- a-InGaZnO4 with an OH site density of 6.9 sites/nm², reaction [C6H5N]H* + Hf(NMe2)4 → [C6H5N]Hf(NMe2)3* + HNMe2 (Hf(NMe2)4 = tetrakis(dimethylamido)hafnium) at a full inhibitor layer of aniline (bound by aniline + OH* → C6H6N* + H2O; 4.3 per nm²), surface cell area 1.16 nm²: r2SCAN+rVV10 (remark: not checked against measurements; a higher saddle may lie on the way; from a constrained structure, not a true saddle; one patch of a glass that a learned potential made; the slab has a lower form) transition-state energy (relative to the separated reactants) 2.23 eV, activation barrier (from the adsorbed state) 3.08 eV